First-principles data

Within PBEsol, IrCo2NiCu4 (P4/mmm) (on the lattice of IrCo2NiAl4) is found to have a near-Fermi-level density of states (DOS, window half-width ≈ 0.2 eV) of 1.066 states/eV per atom, a spin polarization around the Fermi energy of -59.60 % and a largest local magnetic moment (spin contribution) of 1.674 μ_B.
α-Ge3N4 (-1.5% (11-20) biaxial strain) was studied in PBEsol, where its strain perpendicular to the (11-20) plane equals 1.175 %.
MgHg4S4Se (R3m) was studied in PET-OMat-S (machine-learned potential) (remark: without LO-TO splitting), where its highest Γ-point phonon frequency equals 330 cm⁻¹.
Within PBE, TiPbBa2O6 (Fm-3m, #225) is found to have a static εr of 62.7.
Si5GeSb8 (Pm, #6) was studied in PET-OMat-S (machine-learned potential) (remark: without LO-TO splitting), where its highest Γ-point phonon frequency equals 328 cm⁻¹.
Within PW91, NbSiC2 (P-4m2, #115) is found to have a near-Fermi-level density of states (DOS, window half-width ≈ 0.2 eV) of 0.660 states/eV per atom and a ⟨vF⟩ of 3.423 10⁵ m/s.
Within revPBE, Zn2CdMg3Se6 (P3m1, #156) is found to have a directionally averaged hole effective mass (harmonic mean) of 0.479 m0.
Within PBEsol, monoclinic ZrO2 (P21/c, #14) (-3% (001) biaxial strain) is found to have an energy relative to the unstrained structure of 26.56 meV per atom and a mean in-plane stress σ∥ (positive = tensile) of -11.97 GPa.
Within PBEsol, MoZrN2 (R-3m, #166) (shear strain of +5.4% between the [11-20] and [0001] directions) is found to have a calculated bandgap of 0.00 eV.
Within PBEsol, ZrC (Fm-3m, #225) (using the ZrN cell parameters) is found to have a calculated bandgap of 0.00 eV.
AlScP2 (R-3m, #166) was studied in PBE, where its mean atomic volume equals 17.6 Å3/atom.
Sn3Se2Te (Immm, #71) was studied in PBE (remark: without LO-TO splitting), where its highest Γ-point phonon frequency equals 120 cm⁻¹.
Within r2SCAN, bracewellite (HCrO2) (remark: doubtful) is found to have a relative energy E_rel (reference: Cmcm structure) of -38.97 meV per atom.
Within GFN1-xTB (tight binding), Ti2CN (R-3m, #166) (+2% (0001) biaxial strain) is found to have a mean atomic volume of 9.7 Å3/atom.
MoSSe (P-6m2) (-2.4% uniaxial strain along [1-100], other dimensions held) was studied in GFN1-xTB (tight binding) (remark: doubtful: it relaxed to a cell whose proportions differ from the given one's by over 8%), where its energy relative to the unstrained structure equals 4.928 meV per atom and its uniaxial tensile stress (negative in compression) equals -3.575 GPa.
Within SevenNet-l3i5 (machine-learned potential), NbMoCN (P4/mmm, #123) is found to have a lowest zone-centre optic mode frequency (negative when imaginary) of -131.4 cm⁻¹.
Within PBE, Si5CGe4 (I-4m2, #119) ((001) plane strained biaxially by +2%, remaining dimensions unchanged) is found to have an avg. NN distance rNN of 2.329 angstrom, a shortest bond length from Ge to its first coordination sphere of 2.400 angstrom and a longest center-to-vertex distance in the Ge coordination polyhedron of 2.407 angstrom.
Within r²SCAN+rVV10, FeMnSr2O6 (P4/mmm, #123) (shear strain of +2.25% between the [110] and [001] directions) is found to have a magnetization M of 0.70 Bohr magnetons per atom.
In2CdSe2Te2 (C2, #5) (under uniaxial strain of -3% in the [100] direction) was studied in SevenNet-l3i5 (machine-learned potential), where its mean atomic volume equals 33.5 Å3/atom.
Within PBEsol, NaO3F (P213) is found to have a lowest zone-centre optic mode frequency (negative when imaginary) of 68.91 cm⁻¹, a direction-averaged optical dielectric constant of 2.664, an orientationally averaged refractive index in the long-wavelength limit of 1.632 and a signed birefringence (nε − nω) of 0.000.
Within PBEsol, natrite (Na2CO3) is found to have a calculated Eg (direct) of 3.992 eV.
Within LDA, VTaN2 (P4/mmm, #123) is found to have a magnetization M of 0.09 Bohr magnetons per atom.
NiTi (P4/nmm, #129) was studied in optB86b-vdW, where its DOS at EF equals 1.138 states/eV per atom and its ⟨vF⟩ equals 2.055 10⁵ m/s.
CoCuLaGe2 (I-4m2, #119) was studied in PET-OMat-S (machine-learned potential), where its formation enthalpy equals -0.52 eV atom⁻¹.